Simulation summary

r2SCAN run on Na₂CuTaSe₄(013) surface [#70] (remark: perhaps lowered by a distortion) finished: γ_surf = 0.11 J/m2
r2SCAN run on LaMoO₄(221̄) surface [#14] finished: γ_surf = 0.68 J/m2
r2SCAN run on Zr4CN3 [R-3m], (01-18) surface finished: γ_surf = 1.62 J/m2
r2SCAN run on Fe₃GaN(101̄1) surface [#166] finished: γ_surf = 1.31 J/m2
r2SCAN run on ullmannite-type NiSbSe(211) surface, no spin finished: γ_surf = 0.65 J/m2
r2SCAN run on NiB(110) surface [#63], no spin finished: γ_surf = 2.05 J/m2
r2SCAN run on RbBa₇W₈O₃₂(101) surface [#1] finished: γ_surf = 0.51 J/m2
r2SCAN run on ZrWTc₂(100) surface [#225] finished: γ_surf = 2.97 J/m2
r2SCAN run on Li₅GaGe₂O₈(100) surface [#9] finished: γ_surf = 1.15 J/m2
r2SCAN run on Ti5N2 [C2/c], (21-1) surface finished: γ_surf = 2.40 J/m2
r²SCAN+rVV10 run on Tl₉SmTe₆(310) surface [#87] (remark: perhaps lowered by a distortion) finished: γ_surf = 0.37 J/m2
r2SCAN run on ScMo(221) surface [#221] (remark: perhaps lowered by a distortion) finished: γ_surf = 0.87 J/m2
r²SCAN+U+rVV10 run on Ba₂CuScO₄(110) surface [#123] finished: γ_surf = 1.06 J/m2
r2SCAN run on IrSbTe(110) surface [#198] finished: γ_surf = 1.36 J/m2
r²SCAN+rVV10 run on Sn₂As₂Te₅(0001) surface [#164] finished: γ_surf = 0.17 J/m2
r²SCAN+rVV10 run on TaSb₇F₄₀(11̄0) surface [#2] finished: γ_surf = 0.16 J/m2